Calculated properties

Compound & Space group & Theory & Remark & Highest zone-center phonon frequency [cm-1] \\
\hline
CuBC₄N₄ (copper(I) tetracyanoborate) & P4̄3m & r²SCAN & without LO-TO splitting & 2314 \\